Computed values

formula, symmetry, system, method, remark, result
CuIn3P2Te2, P-4m2, -, r2SCAN+rVV10, -, theoretical E_g (direct) 0.31 eV
Sc₂₀Si₄NS₁₆, "P4̄, #81", no spin, DFT-r2SCAN, -, crystallographic density D_x 3.41 g/cc; cohesive energy E_c 5.51 eV/atom; D(E_F) 0.34 per eV per atom
Sc4Au3Al, R-3m, -, r2SCAN+rVV10, -, magnetization M 0.00 Bohr magnetons per atom
WSi₁₅C₁₆, "Cm, #8", -, DFT-r2SCAN, -, atomic volume 10.6 Å^3/atom
Zr4AlC3, P63/mmc, (0001) surface, DFT-r2SCAN, -, E_surf 1.93 J m⁻²
ordered MoSe₀.₅S₁.₅, "P6̄m2, #187", -, r2SCAN+rVV10, -, atomic volume 18.7 Å^3/atom
Sr₃Ga₂O₆, "R3̄c, #167", (011̄2) slab, DFT-r2SCAN, may be polar, E_surf 1.22 J m⁻²
NaSnO(AsO4), C2/c, -, DFT-HSE06, -, theoretical E_g (direct) 4.20 eV; crystallographic density D_x 4.79 g/cc; ΔE vs. competing phases -16 meV per atom